Calculated properties

r2SCAN gives a P_O center in trigonal yttrium oxide fluoride a distance from the P atom to its nearest neighbour, O (charge +7) of 1.53 Å, a displacement of the P atom from the lattice site (charge +7) of 2.47 Å and a displacement of the P atom from the lattice site (charge +5) of 2.39 Å.
DD-RSH-CAM predicts that a P_O center in hafnium zirconate (space group P-1) (an ordered alloy, on the 2i site with 1 Hf + 2 Zr + 1 O neighbours at a mean 2.20 Å) has a distance from the P atom to its nearest neighbour, O (charge +7) of 1.51 Å and a displacement of the P atom from the lattice site (charge +7) of 2.17 Å.